When the (001) Ga2Be3Nb3 surface (Cmcm, no. 63) is calculated with r²SCAN, the adsorption energy of the undissociated H2O molecule with the r²SCAN meta-GGA is -0.99 eV.
We ran RPBE on the (10-10) surface of Rb3Mo15Se17 (P63/m) and found that its RPBE E_ads(CO2, molecular) is -0.11 eV.